Relaxed structures from a DFT study of C on O's site in ZrO2 (P21/c)

They can include metastable forms and reference structures, such as a clean host or a free molecule. Learned potentials proposed many of the starting structures, and made any amorphous part.

A periodic cell (CO95Zr48, charge +2, net moment 2 μB), relaxed in HSE06:
144
Lattice="-4.2917 -10.4497 -5.2508 4.2917 -10.4497 5.2508 -11.1685 5.2249 5.2802" pbc="T T T"
Zr -3.391 -10.23 -3.723
O -4.952 -9.108 -2.737
O -4.514 -11.8 -2.507
O -4.512 -6.57 -2.479
O -2.612 -14.773 -1.843
O -2.627 -9.55 -1.816
O -7.778 -9.545 -1.837
O -2.622 -4.355 -1.815
Zr -6.069 -10.669 -1.533
Zr -6.077 -5.428 -1.514
Zr -3.813 -13.295 -1.109
Zr -3.828 -8.061 -1.083
Zr -8.968 -8.044 -1.083
O -2.095 -17.368 -0.767
O -7.255 -12.179 -0.789
O -2.112 -12.148 -0.782
O -12.413 -6.964 -0.784
O -2.111 -6.963 -0.772
O -7.269 -6.905 -0.77
O -0.244 -19.627 -0.115
O -5.384 -14.405 -0.113
O -0.229 -14.394 -0.128
O -10.522 -9.175 -0.107
O -5.391 -9.185 -0.119
O -0.211 -9.169 -0.139
O -10.543 -3.969 -0.125
O -0.24 -3.955 -0.114
O -5.41 -3.949 -0.092
O -4.925 -11.723 0.117
O -10.084 -6.486 0.134
O -4.923 -6.497 0.144
O -8.168 -3.416 0.701
O -3.045 -13.958 0.774
O -8.188 -8.719 0.806
O -13.368 -3.515 0.811
O -3.072 -3.506 0.821
O -3.066 -8.756 0.896
Zr -1.332 -18.056 1.127
Zr -6.521 -12.855 1.096
Zr -1.331 -12.856 1.073
Zr -11.646 -7.61 1.121
Zr -6.483 -7.61 1.117
Zr -1.338 -7.612 1.089
Zr -11.682 -2.383 1.131
Zr -1.336 -2.397 1.108
Zr -6.453 -2.442 1.233
Zr 0.901 -15.456 1.526
Zr -4.249 -15.44 1.527
Zr -4.263 -10.303 1.482
Zr -9.394 -10.216 1.538
Zr 0.975 -10.225 1.47
Zr -9.388 -4.988 1.527
Zr 0.913 -5.003 1.524
Zr -4.239 0.236 1.547
Zr -4.235 -5.031 1.551
O -7.686 -11.319 1.831
O -7.68 -6.089 1.834
O -2.52 -6.105 1.826
O -2.557 -0.898 1.831
O -2.551 -16.554 1.861
O -2.489 -11.345 1.903
O -12.845 -6.121 1.861
O -7.684 -0.93 1.869
O -5.841 -14.365 2.518
O -0.656 -14.331 2.512
O -10.961 -9.092 2.527
O -5.707 -9.095 2.529
O -0.642 -9.121 2.488
O -10.954 -3.875 2.504
O -5.805 -3.868 2.545
O -0.667 -3.899 2.515
O -5.816 1.341 2.5
O -5.418 -11.859 2.714
O -0.107 -11.822 2.724
O -0.203 -6.584 2.744
O -5.356 -17.019 2.756
O -10.506 -11.782 2.773
O -5.38 -6.556 2.778
O -10.491 -6.544 2.754
O -10.516 -1.339 2.771
O -5.339 -1.345 2.769
O -8.649 -14.797 3.435
O -3.451 -14.637 3.399
O 1.654 -9.561 3.417
O -8.621 -9.532 3.431
O -8.607 -4.28 3.381
O -8.645 0.873 3.444
O -3.501 -4.382 3.468
Zr -6.949 -15.93 3.725
Zr -12.063 -10.659 3.747
Zr -6.945 -10.671 3.74
Zr -1.472 -10.626 3.652
Zr -1.767 -5.462 3.73
Zr -12.074 -5.436 3.741
Zr -6.945 -5.45 3.751
Zr -12.07 -0.23 3.765
Zr -6.926 -0.216 3.753
C -3.772 -10.257 3.891
Zr -4.822 -13.319 4.128
Zr -9.844 -13.289 4.173
Zr 0.503 -13.335 4.168
Zr -9.833 -8.045 4.167
Zr -4.743 -8.027 4.236
Zr 0.526 -8.016 4.166
Zr -9.824 -2.816 4.159
Zr -4.67 -2.842 4.194
Zr -9.838 2.377 4.177
O -3.39 -11.391 4.405
O -2.933 -7.089 4.386
O -8.134 -12.167 4.467
O 2.17 -12.168 4.472
O -8.127 -6.925 4.49
O -8.112 -1.707 4.49
O -1.039 -9.189 5.121
O -6.291 -9.186 5.171
O -6.243 -3.983 5.16
O -0.777 -11.769 5.321
O -10.941 -11.713 5.412
O -5.838 -11.739 5.389
O -10.938 -6.487 5.381
O -5.776 -6.536 5.388
O -0.652 -6.484 5.374
O -10.94 -1.267 5.395
O -5.782 -1.272 5.393
O -10.95 3.954 5.403
O -9.038 -3.515 6.039
O -9.081 -8.728 6.078
O -3.952 -8.693 6.117
O 1.245 -8.714 6.066
O -3.936 -3.498 6.079
O -9.065 1.712 6.066
Zr -7.365 -7.644 6.393
Zr -2.202 -7.63 6.361
Zr -7.341 -2.379 6.378
Zr -5.109 -10.25 6.807
Zr -5.127 -5.013 6.811
O -8.565 -11.353 7.127
O -8.525 -6.11 7.105
O -3.39 -6.115 7.059
O -8.555 -0.91 7.123
O -6.681 -9.124 7.792
O -6.684 -3.878 7.789
O -6.224 -6.576 8.025
Zr -7.787 -5.447 9.018

A periodic cell (CO95Zr48), relaxed in HSE06:
144
Lattice="-4.2917 -10.4497 -5.2508 4.2917 -10.4497 5.2508 -11.1685 5.2249 5.2802" pbc="T T T"
Zr -3.389 -10.229 -3.728
O -4.946 -9.11 -2.745
O -4.508 -11.793 -2.508
O -4.503 -6.576 -2.487
O -2.622 -14.787 -1.835
O -2.628 -9.562 -1.809
O -7.778 -9.548 -1.829
O -2.624 -4.342 -1.814
Zr -6.06 -10.666 -1.518
Zr -6.068 -5.433 -1.519
Zr -3.817 -13.286 -1.104
Zr -3.826 -8.066 -1.078
Zr -8.967 -8.047 -1.076
O -2.091 -17.377 -0.776
O -7.264 -12.174 -0.797
O -2.091 -12.181 -0.818
O -12.401 -6.972 -0.796
O -2.105 -6.962 -0.779
O -7.271 -6.905 -0.783
O -0.233 -19.625 -0.123
O -5.389 -14.412 -0.114
O -0.223 -14.403 -0.131
O -10.535 -9.175 -0.104
O -5.4 -9.171 -0.137
O -0.227 -9.178 -0.126
O -10.534 -3.957 -0.114
O -0.24 -3.954 -0.115
O -5.414 -3.933 -0.109
O -4.933 -11.738 0.115
O -10.083 -6.482 0.14
O -4.92 -6.48 0.121
O -8.163 -3.435 0.724
O -3.05 -13.949 0.781
O -8.209 -8.71 0.806
O -13.368 -3.506 0.82
O -3.081 -3.491 0.819
O -3.091 -8.709 0.901
Zr -1.323 -18.056 1.119
Zr -6.522 -12.859 1.09
Zr -1.324 -12.839 1.085
Zr -11.641 -7.611 1.12
Zr -6.47 -7.614 1.117
Zr -1.344 -7.613 1.098
Zr -11.667 -2.38 1.123
Zr -1.346 -2.394 1.105
Zr -6.461 -2.417 1.204
Zr -4.244 -15.437 1.528
Zr 0.912 -15.447 1.524
Zr -9.384 -10.221 1.549
Zr 0.935 -10.239 1.51
Zr -9.375 -4.986 1.538
Zr -4.244 -5.033 1.55
Zr 0.906 -5.002 1.527
Zr -4.241 0.237 1.548
Zr -4.244 -10.305 1.554
O -7.703 -11.332 1.826
O -2.463 -11.315 1.803
O -12.837 -6.109 1.845
O -7.68 -6.103 1.839
O -2.512 -6.089 1.826
O -2.551 -0.892 1.832
O -2.539 -16.554 1.851
O -7.672 -0.902 1.851
O -5.829 -14.376 2.517
O -0.654 -14.336 2.504
O -10.965 -9.097 2.527
O -5.835 -9.103 2.481
O -0.661 -9.098 2.511
O -10.953 -3.882 2.515
O -5.805 -3.864 2.529
O -0.665 -3.885 2.513
O -5.816 1.34 2.518
O -5.455 -11.901 2.685
O -0.147 -11.816 2.734
O -5.352 -6.576 2.743
O -5.352 -17.022 2.764
O -10.516 -11.79 2.773
O -10.495 -6.555 2.757
O -0.2 -6.572 2.752
O -10.511 -1.347 2.769
O -5.346 -1.344 2.771
O -8.65 -14.799 3.448
O -3.443 -14.658 3.403
O 1.662 -9.551 3.423
O -8.623 -9.549 3.44
O -8.604 -4.303 3.399
O -3.503 -4.375 3.467
O -8.661 0.842 3.472
Zr -6.937 -15.905 3.734
Zr -12.066 -10.661 3.747
Zr -6.874 -10.651 3.73
Zr -1.643 -10.58 3.705
Zr -6.897 -5.492 3.749
Zr -1.776 -5.47 3.743
Zr -12.071 -5.446 3.744
Zr -12.065 -0.228 3.758
Zr -6.931 -0.215 3.759
C -3.815 -10.212 3.874
Zr -4.771 -13.288 4.124
Zr -9.822 -13.278 4.17
Zr 0.482 -13.303 4.153
Zr -4.62 -8.239 4.217
Zr -9.82 -8.059 4.169
Zr 0.51 -8.025 4.171
Zr -9.822 -2.838 4.165
Zr -4.68 -2.841 4.184
Zr -9.83 2.372 4.171
O -3.392 -11.564 4.314
O -2.899 -7.073 4.42
O -8.123 -12.163 4.466
O 2.17 -12.159 4.47
O -8.128 -6.928 4.486
O -8.109 -1.73 4.478
O -6.249 -3.973 5.145
O -6.315 -9.173 5.191
O -1.036 -9.164 5.158
O -0.774 -11.743 5.342
O -10.936 -11.711 5.409
O -5.837 -11.742 5.393
O -10.934 -6.488 5.384
O -5.785 -6.511 5.394
O -0.624 -6.477 5.387
O -10.94 -1.266 5.398
O -5.792 -1.27 5.394
O -10.95 3.957 5.401
O -9.079 -8.72 6.08
O 1.258 -8.72 6.068
O -9.06 -3.514 6.058
O -3.946 -3.497 6.072
O -9.072 1.725 6.076
O -3.991 -8.609 6.23
Zr -7.334 -7.631 6.377
Zr -2.202 -7.612 6.382
Zr -7.35 -2.392 6.375
Zr -5.094 -10.241 6.771
Zr -5.126 -5.024 6.789
O -8.559 -11.347 7.126
O -8.536 -6.108 7.111
O -3.364 -6.069 7.063
O -8.553 -0.901 7.109
O -6.677 -9.122 7.794
O -6.679 -3.883 7.777
O -6.219 -6.576 8.028
Zr -7.785 -5.444 9.009

A periodic cell (CO95Zr48, charge +1, net moment 1 μB), relaxed in HSE06:
144
Lattice="-4.2917 -10.4497 -5.2508 4.2917 -10.4497 5.2508 -11.1685 5.2249 5.2802" pbc="T T T"
Zr -3.421 -10.212 -3.731
O -4.964 -9.119 -2.763
O -4.499 -6.574 -2.506
O -4.51 -11.819 -2.422
O -2.633 -9.538 -1.869
O -2.583 -14.759 -1.844
O -7.773 -9.543 -1.826
O -2.587 -4.234 -1.85
Zr -6.066 -10.666 -1.482
Zr -6.097 -5.489 -1.534
Zr -8.984 -8.065 -1.083
Zr -3.818 -8.053 -1.099
Zr -3.789 -13.303 -1.048
O -2.102 -17.386 -0.797
O -7.253 -12.149 -0.753
O -2.111 -12.148 -0.762
O -7.274 -6.952 -0.773
O -12.473 -6.91 -0.764
O -2.125 -6.912 -0.772
O -1.51 -1.638 -0.602
O -0.192 -19.542 -0.166
O -5.415 -3.975 -0.151
O -5.372 -14.419 -0.082
O -0.223 -14.386 -0.121
O -10.551 -9.173 -0.107
O -5.375 -9.175 -0.114
O -0.235 -9.188 -0.131
O -10.536 -3.952 -0.096
O -0.225 -4.018 -0.082
C -0.275 -1.311 -0.025
O -10.111 -6.497 0.14
O -4.937 -6.502 0.123
O -4.924 -11.72 0.173
O -3.103 -3.52 0.722
O -3.032 -13.973 0.816
O -8.201 -8.745 0.8
O -3.04 -8.748 0.781
O -13.348 -3.519 0.816
O -8.203 -3.508 0.811
Zr -1.33 -18.057 1.083
Zr -6.484 -12.834 1.132
Zr -1.329 -12.839 1.102
Zr -11.673 -7.615 1.117
Zr -6.498 -7.623 1.113
Zr -1.34 -7.623 1.11
Zr -11.644 -2.386 1.145
Zr -6.503 -2.384 1.117
Zr -1.416 -2.519 1.356
Zr -4.263 -15.46 1.55
Zr 0.926 -15.439 1.516
Zr -9.397 -10.221 1.549
Zr -4.231 -10.229 1.543
Zr 0.893 -10.231 1.502
Zr -9.407 -5.004 1.542
Zr -4.252 -5.033 1.533
Zr 0.927 -5.027 1.523
Zr -4.233 0.22 1.545
O -2.551 -16.59 1.838
O -7.698 -6.129 1.843
O -7.688 -0.893 1.843
O -7.696 -11.361 1.874
O -2.513 -11.348 1.854
O -12.918 -6.15 1.858
O -2.536 -6.132 1.855
O -2.586 -0.956 1.906
O -5.817 -14.329 2.535
O -0.668 -14.35 2.516
O -10.962 -9.096 2.522
O -5.802 -9.108 2.516
O -0.658 -9.125 2.503
O -10.972 -3.882 2.529
O -5.793 -3.89 2.488
O -5.811 1.335 2.516
O -0.627 -3.961 2.589
O -5.353 -6.567 2.745
O -5.364 -17.022 2.771
O -10.501 -11.769 2.766
O -5.352 -11.787 2.783
O -0.169 -11.821 2.767
O -10.549 -6.556 2.762
O -0.205 -6.59 2.763
O -10.519 -1.338 2.785
O -5.366 -1.346 2.755
O -8.629 -14.76 3.414
O -3.491 -14.788 3.43
O -3.467 -9.553 3.431
O 1.66 -9.567 3.408
O -8.624 -9.536 3.427
O -8.634 -4.324 3.424
O -3.43 -4.283 3.379
O -8.631 0.897 3.424
Zr -6.912 -10.657 3.744
Zr -1.761 -10.672 3.737
Zr -12.096 -5.445 3.742
Zr -6.923 -5.441 3.725
Zr -6.914 -0.217 3.734
Zr -6.933 -15.891 3.752
Zr -12.061 -10.661 3.754
Zr -1.761 -5.473 3.758
Zr -12.077 -0.221 3.774
Zr 0.359 -13.365 4.141
Zr -4.659 -2.83 4.145
Zr -9.839 2.359 4.142
Zr -4.677 -13.285 4.174
Zr -9.775 -13.235 4.17
Zr -9.827 -8.05 4.166
Zr -4.675 -8.06 4.161
Zr 0.48 -8.066 4.161
Zr -9.836 -2.842 4.174
O -2.947 -12.172 4.474
O -8.107 -12.134 4.515
O -8.122 -6.926 4.475
O -2.976 -6.938 4.481
O -8.124 -1.706 4.466
O -6.238 -9.174 5.145
O -1.084 -9.192 5.141
O -6.217 -3.948 5.104
O -10.93 -11.683 5.398
O -5.783 -11.719 5.406
O -0.591 -11.744 5.371
O -10.943 -6.491 5.397
O -5.779 -6.49 5.35
O -0.634 -6.513 5.391
O -10.936 -1.308 5.414
O -5.78 -1.257 5.375
O 1.264 -8.758 6.037
O -9.049 -8.743 6.043
O -3.879 -3.521 6.02
O -9.077 1.709 6.04
O -3.913 -8.735 6.056
O -9.046 -3.526 6.058
Zr -7.345 -2.356 6.325
Zr -7.343 -7.607 6.355
Zr -2.196 -7.632 6.367
Zr -5.049 -5.014 6.738
Zr -5.11 -10.229 6.789
O -8.564 -11.349 7.136
O -8.571 -6.141 7.1
O -3.37 -6.119 7.094
O -8.536 -0.897 7.103
O -6.604 -3.823 7.696
O -6.675 -9.102 7.78
O -6.174 -6.549 7.938
Zr -7.669 -5.224 8.797

A periodic cell (CO95Zr48, charge -1, net moment 1 μB), relaxed in HSE06:
144
Lattice="-4.2917 -10.4497 -5.2508 4.2917 -10.4497 5.2508 -11.1685 5.2249 5.2802" pbc="T T T"
Zr -3.458 -10.263 -3.789
O -4.979 -9.127 -2.776
O -4.474 -6.587 -2.519
O -4.51 -11.808 -2.422
O -2.643 -9.554 -1.859
O -2.556 -4.288 -1.895
O -2.594 -14.772 -1.83
O -7.78 -9.554 -1.823
Zr -6.068 -10.66 -1.502
Zr -6.026 -5.439 -1.521
Zr -3.8 -13.303 -1.055
Zr -8.964 -8.051 -1.083
Zr -3.81 -8.069 -1.116
O -2.106 -17.387 -0.801
O -7.252 -12.151 -0.774
O -2.112 -12.156 -0.774
O -12.451 -6.932 -0.785
O -7.248 -6.949 -0.78
O -2.108 -6.942 -0.78
O -1.15 -1.894 -0.784
O -0.21 -19.477 -0.17
O -5.381 -14.414 -0.087
O -0.219 -14.375 -0.142
O -10.533 -9.171 -0.11
O -5.377 -9.18 -0.125
O -0.24 -9.206 -0.123
O -0.206 -4.111 -0.056
O -10.55 -3.96 -0.101
O -5.565 -3.934 -0.046
C -0.058 -1.291 0.035
O -10.096 -6.494 0.138
O -4.914 -6.506 0.129
O -4.932 -11.718 0.166
O -3.079 -3.519 0.711
O -3.047 -13.961 0.812
O -8.195 -8.734 0.802
O -3.045 -8.748 0.786
O -13.35 -3.526 0.796
O -8.25 -3.474 0.841
Zr -1.331 -18.046 1.095
Zr -6.487 -12.834 1.129
Zr -1.328 -12.834 1.102
Zr -11.691 -7.617 1.095
Zr -6.489 -7.603 1.1
Zr -1.338 -7.63 1.114
Zr -11.646 -2.399 1.132
Zr -6.498 -2.376 1.127
Zr -1.347 -2.459 1.281
Zr 0.938 -15.437 1.505
Zr 0.892 -10.26 1.528
Zr -9.399 -10.216 1.54
Zr -4.238 -10.228 1.542
Zr -9.412 -5.001 1.545
Zr -4.249 -5.01 1.526
Zr 0.926 -5.035 1.525
Zr -4.254 0.219 1.537
Zr -4.248 -15.452 1.566
O -2.542 -16.573 1.843
O -12.893 -6.136 1.849
O -7.696 -6.118 1.844
O -2.533 -6.125 1.847
O -2.583 -0.94 1.848
O -2.539 -11.35 1.851
O -7.69 -11.346 1.86
O -7.704 -0.872 1.856
O -0.704 -14.367 2.458
O -5.816 -14.319 2.531
O -10.962 -9.101 2.513
O -5.804 -9.099 2.511
O -0.649 -9.119 2.511
O -10.976 -3.885 2.534
O -5.799 -3.878 2.534
O -5.817 1.348 2.515
O -0.631 -3.927 2.575
O -0.21 -11.828 2.744
O -5.353 -6.561 2.741
O -5.36 -17.016 2.771
O -10.496 -11.771 2.762
O -5.359 -11.782 2.783
O -10.541 -6.56 2.76
O -0.21 -6.583 2.771
O -10.519 -1.35 2.788
O -5.373 -1.334 2.764
O -8.627 -14.757 3.408
O -3.487 -14.768 3.438
O -8.625 -9.534 3.423
O -3.47 -9.546 3.429
O -8.642 -4.336 3.443
O -3.444 -4.288 3.391
O -8.653 0.899 3.444
O 1.637 -9.626 3.483
Zr -6.909 -10.651 3.748
Zr -1.761 -10.687 3.74
Zr -1.766 -5.457 3.75
Zr -12.108 -5.444 3.731
Zr -6.92 -5.436 3.728
Zr -6.956 -0.194 3.738
Zr -6.945 -15.907 3.753
Zr -12.058 -10.658 3.753
Zr -12.083 -0.236 3.76
Zr 0.332 -13.456 4.161
Zr -4.681 -13.285 4.181
Zr -9.778 -13.239 4.169
Zr -4.675 -8.056 4.157
Zr 0.476 -8.062 4.173
Zr -9.83 -8.043 4.156
Zr -9.846 -2.849 4.19
Zr -4.672 -2.82 4.154
Zr -9.965 2.417 4.18
O -2.974 -12.155 4.48
O -8.104 -12.134 4.494
O -8.122 -6.919 4.48
O -2.972 -6.933 4.471
O -8.126 -1.725 4.477
O -6.239 -9.163 5.141
O -1.096 -9.175 5.139
O -6.229 -3.949 5.13
O -5.779 -6.484 5.341
O -10.933 -11.664 5.387
O -5.796 -11.706 5.408
O -0.637 -11.709 5.381
O -10.935 -6.496 5.394
O -0.634 -6.502 5.392
O -10.922 -1.356 5.432
O -5.788 -1.259 5.384
O -9.048 -8.734 6.033
O -3.893 -3.499 6.029
O -3.915 -8.72 6.055
O 1.239 -8.727 6.06
O -9.056 -3.534 6.092
O -9.07 1.693 6.06
Zr -7.348 -2.371 6.342
Zr -7.349 -7.59 6.368
Zr -2.196 -7.622 6.366
Zr -5.11 -10.21 6.814
Zr -5.07 -5.013 6.752
O -8.554 -11.365 7.102
O -8.573 -6.14 7.129
O -3.363 -6.099 7.077
O -8.532 -0.905 7.109
O -6.627 -3.839 7.728
O -6.689 -9.095 7.773
O -6.153 -6.519 7.911
Zr -7.676 -5.245 8.898

A periodic cell (CO95Zr48), relaxed in HSE06:
144
Lattice="-4.2917 -10.4497 -5.2508 4.2917 -10.4497 5.2508 -11.1685 5.2249 5.2802" pbc="T T T"
Zr -3.283 -10.282 -3.685
O -4.897 -9.118 -2.955
O -4.493 -11.804 -2.49
O -4.528 -6.57 -2.485
O -7.74 -9.522 -1.863
O -2.618 -14.744 -1.837
O -2.61 -9.569 -1.818
O -2.634 -4.351 -1.834
Zr -6.066 -10.687 -1.539
Zr -6.067 -5.439 -1.488
Zr -3.818 -13.279 -1.083
Zr -8.954 -8.063 -1.092
Zr -3.8 -8.052 -1.128
O -2.16 -17.338 -0.775
O -2.115 -12.154 -0.761
O -7.265 -12.146 -0.772
O -7.265 -6.922 -0.769
O -2.117 -6.937 -0.778
O -12.437 -6.899 -0.723
O -5.363 -9.172 -0.201
O -5.383 -14.399 -0.107
O -0.23 -14.404 -0.118
O -10.528 -9.168 -0.103
O -0.252 -9.182 -0.122
O -5.406 -3.964 -0.082
O -10.527 -3.95 -0.083
O -0.217 -3.925 -0.126
O -4.936 -11.716 0.136
O -4.925 -6.493 0.142
O -10.069 -6.5 0.153
O -3.049 -13.973 0.804
O -8.172 -8.747 0.774
O -3.062 -8.725 0.785
O -13.436 -3.513 0.757
O -8.195 -3.512 0.828
O -3.067 -3.539 0.825
Zr -1.398 -17.979 1.094
Zr -1.345 -12.85 1.116
Zr -6.503 -12.841 1.121
Zr -11.616 -7.627 1.128
Zr -6.488 -7.6 1.108
Zr -1.35 -7.608 1.109
Zr -6.487 -2.392 1.138
Zr -1.363 -2.398 1.106
Zr -11.62 -2.388 1.153
Zr 0.91 -15.466 1.531
Zr -4.27 -15.438 1.54
Zr -9.389 -10.213 1.54
Zr -4.228 -10.224 1.509
Zr 0.885 -10.223 1.519
Zr 0.896 -4.99 1.535
Zr -4.249 0.224 1.524
Zr -9.388 -5.006 1.562
Zr -4.254 -5.01 1.571
O -2.547 -11.352 1.846
O -2.552 -0.917 1.842
O -2.563 -16.58 1.869
O -7.701 -11.368 1.877
O -12.815 -6.162 1.92
O -7.678 -6.125 1.867
O -2.551 -6.136 1.868
O -7.671 -0.892 1.863
O -0.671 -14.358 2.512
O -5.799 -14.326 2.521
O -10.954 -9.08 2.531
O -5.789 -9.099 2.475
O -0.701 -9.106 2.493
O -10.977 -3.896 2.533
O -0.67 -3.887 2.51
O -5.798 1.346 2.518
O -5.822 -3.881 2.566
O -5.343 -17.013 2.771
O -5.348 -11.787 2.768
O -0.242 -11.826 2.757
O -10.482 -11.663 2.775
O -10.488 -6.563 2.787
O -5.358 -6.563 2.78
O -0.208 -6.569 2.756
O -10.519 -1.36 2.774
O -5.347 -1.343 2.774
O -3.479 -14.77 3.436
O -8.513 -14.705 3.42
O 1.556 -9.665 3.43
O -3.484 -9.552 3.423
O -8.589 -9.513 3.401
O -8.613 0.916 3.435
O -8.642 -4.338 3.461
O -3.48 -4.328 3.451
Zr -1.777 -10.676 3.738
Zr -6.864 -10.625 3.722
Zr -1.767 -5.446 3.746
Zr -6.903 -15.906 3.752
Zr -12.086 -10.656 3.761
Zr -12.043 -5.464 3.796
Zr -6.919 -5.446 3.784
Zr -12.078 -0.221 3.753
Zr -6.908 -0.238 3.754
Zr -9.649 -13.148 4.077
Zr 0.469 -8.088 4.14
Zr -4.67 -13.278 4.182
Zr 0.437 -13.316 4.168
Zr -9.817 -8.073 4.174
Zr -4.653 -8.04 4.164
Zr -9.823 -2.833 4.192
Zr -4.685 -2.845 4.21
Zr -9.8 2.362 4.174
O -11.39 -14.23 4.25
O 2.14 -12.279 4.48
O -2.963 -12.166 4.489
O -8.015 -12.066 4.546
O -8.119 -6.951 4.481
O -2.965 -6.932 4.491
O -8.141 -1.697 4.458
O -6.216 -9.172 5.13
O -1.085 -9.182 5.139
O -6.273 -3.946 5.226
O -10.961 -11.727 5.409
O -5.737 -11.722 5.426
O -0.639 -11.728 5.394
O -10.947 -6.506 5.408
O -5.801 -6.491 5.399
O -0.645 -6.49 5.397
O -5.782 -1.256 5.394
O -10.962 -1.248 5.404
O -11.015 4.081 5.408
O -9.038 -8.804 6.035
O 1.281 -8.764 6.004
O -3.902 -8.742 6.053
O -9.123 -3.484 6.082
O -3.912 -3.506 6.068
O -9.06 1.724 6.074
Zr -7.333 -7.659 6.345
Zr -2.213 -7.601 6.383
Zr -7.366 -2.358 6.422
Zr -5.086 -10.235 6.794
Zr -5.164 -4.978 6.897
O -8.578 -11.403 7.146
O -8.615 -6.224 7.072
O -8.567 -0.869 7.132
O -3.417 -6.158 7.157
O -6.677 -9.168 7.763
O -6.225 -6.673 8.009
C -6.825 -3.84 7.988
Zr -7.86 -5.602 8.91

A periodic cell (CO95Zr48, charge -2), relaxed in HSE06:
144
Lattice="-4.2917 -10.4497 -5.2508 4.2917 -10.4497 5.2508 -11.1685 5.2249 5.2802" pbc="T T T"
Zr -3.392 -10.222 -3.72
O -4.96 -9.103 -2.704
O -4.502 -11.79 -2.497
O -4.497 -6.574 -2.494
O -2.624 -14.765 -1.831
O -7.778 -9.558 -1.816
O -2.621 -9.548 -1.827
O -2.625 -4.346 -1.84
Zr -6.062 -10.67 -1.514
Zr -6.056 -5.441 -1.52
Zr -3.822 -13.281 -1.102
Zr -8.969 -8.059 -1.084
Zr -3.822 -8.062 -1.086
O -2.126 -17.386 -0.771
O -7.246 -12.165 -0.791
O -2.113 -12.158 -0.786
O -12.417 -6.94 -0.756
O -7.25 -6.94 -0.785
O -2.112 -6.943 -0.788
O -5.375 -14.404 -0.126
O -0.233 -14.397 -0.132
O -10.538 -9.183 -0.106
O -5.388 -9.183 -0.101
O -0.25 -9.179 -0.133
O -10.505 -3.956 -0.101
O -5.374 -3.956 -0.124
O -0.225 -3.96 -0.133
O -0.258 -19.626 -0.017
O -4.927 -11.717 0.135
O -4.927 -6.496 0.133
O -10.076 -6.5 0.15
O -3.051 -13.956 0.795
O -8.203 -8.721 0.804
O -3.057 -8.735 0.802
O -13.337 -3.548 0.808
O -8.188 -3.51 0.807
O -3.049 -3.518 0.803
Zr -1.338 -18.072 1.113
Zr -6.507 -12.844 1.11
Zr -1.342 -12.839 1.102
Zr -11.652 -7.606 1.124
Zr -6.498 -7.614 1.115
Zr -1.337 -7.62 1.1
Zr -11.662 -2.399 1.098
Zr -6.485 -2.389 1.108
Zr -1.342 -2.376 1.074
Zr -4.242 -15.454 1.534
Zr 0.903 -15.457 1.514
Zr -9.416 -10.229 1.544
Zr -4.256 -10.227 1.543
Zr 0.914 -10.227 1.53
Zr -9.399 -4.997 1.544
Zr -4.245 -5.001 1.527
Zr 0.915 -5.004 1.528
Zr -4.252 0.226 1.535
O -2.53 -16.556 1.844
O -7.681 -11.33 1.837
O -2.546 -11.347 1.839
O -7.686 -6.119 1.847
O -2.537 -6.13 1.839
O -7.679 -0.889 1.835
O -2.536 -0.886 1.837
O -12.847 -6.131 1.875
O -5.783 -14.325 2.506
O -0.655 -14.338 2.49
O -10.97 -9.074 2.525
O -5.807 -9.092 2.517
O -0.681 -9.107 2.497
O -10.965 -3.885 2.52
O -5.802 -3.881 2.492
O -0.658 -3.882 2.497
O -5.812 1.349 2.517
O -5.318 -17.016 2.766
O -5.359 -11.787 2.768
O -0.227 -11.802 2.752
O -10.481 -11.678 2.784
O -10.507 -6.552 2.776
O -5.356 -6.562 2.762
O -0.211 -6.573 2.755
O -10.52 -1.349 2.766
O -5.358 -1.342 2.756
O -3.468 -14.77 3.43
O -8.516 -14.723 3.434
O -3.485 -9.552 3.431
O 1.611 -9.588 3.447
O -8.62 -9.522 3.421
O -8.634 -4.33 3.433
O -3.474 -4.329 3.411
O -8.635 0.899 3.43
Zr -6.927 -15.901 3.733
Zr -6.936 -10.678 3.746
Zr -1.77 -10.67 3.731
Zr -6.918 -5.447 3.75
Zr -1.772 -5.447 3.73
Zr -12.076 -0.23 3.744
Zr -6.93 -0.237 3.748
Zr -12.084 -10.681 3.753
Zr -12.076 -5.443 3.755
Zr -9.883 -13.311 4.135
Zr -4.676 -13.282 4.164
Zr 0.505 -13.274 4.152
Zr -9.832 -8.058 4.169
Zr -4.687 -8.052 4.174
Zr 0.473 -8.067 4.159
Zr -9.822 -2.833 4.175
Zr -4.672 -2.839 4.161
Zr -9.84 2.388 4.169
O -8.13 -1.713 4.437
O -2.961 -12.165 4.466
O 2.188 -12.208 4.469
O -8.1 -12.147 4.476
O -8.137 -6.927 4.485
O -2.973 -6.935 4.473
O -6.245 -9.187 5.146
O -1.092 -9.187 5.132
O -6.226 -3.945 5.086
O -10.967 -11.712 5.408
O -5.771 -11.724 5.396
O -0.632 -11.717 5.383
O -10.952 -6.492 5.403
O -5.814 -6.501 5.38
O -0.646 -6.488 5.385
O -10.95 -1.268 5.4
O -5.768 -1.266 5.382
O -10.919 3.96 5.401
O -3.883 -3.51 6.024
O -9.064 -8.758 6.052
O -3.915 -8.74 6.052
O 1.22 -8.715 6.072
O -9.104 -3.502 6.06
O -9.062 1.707 6.07
Zr -7.36 -7.609 6.382
Zr -2.21 -7.603 6.375
Zr -7.321 -2.42 6.415
Zr -5.111 -10.232 6.791
Zr -5.158 -4.957 6.835
O -8.566 -11.368 7.112
O -8.6 -6.171 7.116
O -3.378 -6.163 7.138
O -8.568 -0.899 7.137
O -6.69 -9.141 7.768
C -6.685 -3.874 7.818
O -6.211 -6.639 8.007
Zr -7.725 -5.359 8.96
